Within PET-MAD-S 1.6 (machine-learned potential), Sr2PbTiO6 (#99) (+0.5% axial strain in the [100] direction) is found to have an atomic volume of 14 Å^3/atom. In experiments on unstrained NdS (NaCl type, Fm-3m), the band gap is 0 eV (a metal, no gap). rock-salt neodymium monosulfide (biaxial ε∥ = +1%, (001) plane) was studied in PBEsol, where its computed band gap Eg equals 0.0 eV.